Calculated properties

r2SCAN+rVV10 gives a freestanding GaN thin film with (0001) orientation and 3 cation layers derived from the wurtzite structure (P63mc) (2×2 cell (35 Å²), adsorbed ion pairs at 3 per cell, F⁻ on the positive face, H⁺ on the negative face) (remark: not checked against measurements) a mean bond length of N bound to 3 cations (at the polarization's negative face) of 1.88 Å, a mean Bader charge of N bound to 3 cations (at the polarization's negative face) of -1.61 e, a mean bond length of NH bound to 3 cations (at the polarization's negative face) of 1.96 Å and a mean Bader charge of NH bound to 3 cations (at the polarization's negative face) of -1.10 e.